Computed values

Within ωB97M-V//ωB97X-D3(BJ), gaseous SbMe2 (name: dimethylantimony) is found to have an energy change on structural relaxation of the cation after vertical ionization of -0.05 eV and an anion relaxation energy (E_relaxed − E_neutral geometry) of -0.05 eV. gaseous RhCp(CO)(NCMe) (name: (acetonitrile)(carbonyl)(cyclopentadienyl)rhodium) was studied in ωB97M-V//ωB97X-D3(BJ), where its energy change on structural relaxation of the cation after vertical ionization equals -0.28 eV. Within ωB97M-V//ωB97X-D3(BJ), gaseous SiF2Cl (name: chlorodifluorosilyl radical) is found to have an energy change on structural relaxation of the cation after vertical ionization of -1.46 eV and an anion relaxation energy (E_relaxed − E_neutral geometry) of -0.92 eV. gaseous W(NtBu)2 (name: bis(tert-butylimido)tungsten) was studied in ωB97M-V//ωB97X-D3(BJ) (remark: spin-contaminated), where its energy change on structural relaxation of the cation after vertical ionization equals -0.06 eV and its anion relaxation energy (E_relaxed − E_neutral geometry) equals -0.18 eV. Within ωB97M-V//ωB97X-D3(BJ), gaseous Nb(OH)3 (name: trihydroxoniobium) (remark: a ground state's spin is unsure) is found to have an energy change on structural relaxation of the cation after vertical ionization of -0.11 eV. Within ωB97M-V//ωB97X-D3(BJ), gaseous RuCpMe(CO) (name: carbonyl(cyclopentadienyl)(methyl)ruthenium) is found to have an energy change on structural relaxation of the cation after vertical ionization of -0.47 eV and an anion relaxation energy (E_relaxed − E_neutral geometry) of -0.44 eV. gaseous nBuNH2 (name: butylamine) was studied in ωB97M-V//ωB97X-D3(BJ), where its energy change on structural relaxation of the cation after vertical ionization equals -0.68 eV. Within ωB97M-V//ωB97X-D3(BJ), gaseous GeH2(AsH3) (name: (arsine)dihydridogermanium) is found to have an energy change on structural relaxation of the cation after vertical ionization of -0.69 eV. Within ωB97M-V//ωB97X-D3(BJ), gaseous SiPhF3 (name: trifluoro(phenyl)silane) is found to have an energy change on structural relaxation of the cation after vertical ionization of -0.23 eV. Within ωB97M-V//ωB97X-D3(BJ), gaseous SnI4 (name: tin tetraiodide) is found to have an energy change on structural relaxation of the cation after vertical ionization of -0.66 eV and an anion relaxation energy (E_relaxed − E_neutral geometry) of -0.92 eV. Within ωB97M-V//ωB97X-D3(BJ), gaseous ZrMe4 (name: tetramethylzirconium) is found to have an energy change on structural relaxation of the cation after vertical ionization of -0.80 eV. Within ωB97M-V//ωB97X-D3(BJ), gaseous SF4 (name: sulfur tetrafluoride) is found to have an energy change on structural relaxation of the cation after vertical ionization of -1.03 eV. Within ωB97M-V//ωB97X-D3(BJ), gaseous CHBr2 (name: dibromomethyl radical) is found to have an energy change on structural relaxation of the cation after vertical ionization of -0.30 eV and an anion relaxation energy (E_relaxed − E_neutral geometry) of -1.02 eV. gaseous GaCl2(SMe) (name: dichloro(methanethiolato)gallium) was studied in ωB97M-V//ωB97X-D3(BJ), where its energy change on structural relaxation of the cation after vertical ionization equals -0.39 eV and its anion relaxation energy (E_relaxed − E_neutral geometry) equals -1.43 eV. Within ωB97M-V//ωB97X-D3(BJ), gaseous AlHMeCl (name: chlorohydrido(methyl)aluminium) is found to have an energy change on structural relaxation of the cation after vertical ionization of -0.69 eV. Within ωB97M-V//ωB97X-D3(BJ), gaseous ZnCl(OAc) (name: (acetato)chlorozinc) is found to have a ΔE_relax (cation, neutral geometry → rearranged cation geometry) of -0.65 eV. Within ωB97M-V//ωB97X-D3(BJ), gaseous CH2(SiH3)2 (name: 1,3-disilapropane) is found to have an energy change on structural relaxation of the cation after vertical ionization of -0.98 eV. gaseous In(tBu)3 (name: tris(tert-butyl)indium) was studied in ωB97M-V//ωB97X-D3(BJ), where its energy change on structural relaxation of the cation after vertical ionization equals -0.82 eV. gaseous PbMe4 (name: tetramethyllead) was studied in ωB97M-V//ωB97X-D3(BJ), where its energy change on structural relaxation of the cation after vertical ionization equals -1.07 eV. gaseous BCl3 (name: boron trichloride) was studied in ωB97M-V//ωB97X-D3(BJ), where its energy change on structural relaxation of the cation after vertical ionization equals -0.22 eV. gaseous InHCl (name: chlorohydridoindium) was studied in ωB97M-V//ωB97X-D3(BJ), where its energy change on structural relaxation of the cation after vertical ionization equals -1.13 eV and its anion relaxation energy (E_relaxed − E_neutral geometry) equals -0.47 eV. Within ωB97M-V//ωB97X-D3(BJ), gaseous ReO2H (name: hydridodioxorhenium) (remark: a ground state's spin is unsure) is found to have an energy change on structural relaxation of the cation after vertical ionization of -0.97 eV and an anion relaxation energy (E_relaxed − E_neutral geometry) of -0.07 eV. gaseous Ni(CO)2(py) (name: dicarbonyl(pyridine)nickel) was studied in ωB97M-V//ωB97X-D3(BJ), where its energy change on structural relaxation of the cation after vertical ionization equals -0.64 eV and its anion relaxation energy (E_relaxed − E_neutral geometry) equals -0.20 eV. Within ωB97M-V//ωB97X-D3(BJ), gaseous CoMe(CO)4 (name: tetracarbonyl(methyl)cobalt) is found to have an energy change on structural relaxation of the cation after vertical ionization of -0.88 eV.